Simulation summary

a-InGaZnO4 at a low density of 5.24 g/cm³, O atom (bonded to 1 In, 1 Ga and 1 Zn; to 2 In and 1 Ga without the defect; 2.34 Å from the defect) at an O vacancy (charge +2; the missing O was bonded to 2 Ga and 2 Zn; nearest metals Zn at 1.8 Å, Zn at 2.5 Å, Ga at 2.5 Å, Ga at 2.6 Å and Zn at 3.5 Å) by HSE06 on r2SCAN geometries (remark: such values missed their lab check; a learned potential made the glass; includes a lasting rearrangement of the glass) → quadrupole coupling C_Q of ¹⁷O 6.01 MHz